Simulation summary

1. Sc4Sb2PS [#10], neutral vacant Sc site (next to 2 P, 1 S and 3 Sb), supercell size: 32 atoms, reference: pure elements: OFR2 (remark: doubtful: it includes the strain energy of another functional's geometry) defect formation enthalpy ΔHf 3.27 eV